Compound; Case; Method; Remark; Mean adsorption energy of H per atom, gas-phase ½ H2 reference, negative if exothermic [eV]
H-covered Mo(100) surface; H areal density 10.1 atoms nm⁻²; BEEF-vdW on rescaled rev-vdW-DF2 geometries; the same calculation in rev-vdW-DF2 missed its lab check on pure metals; -0.47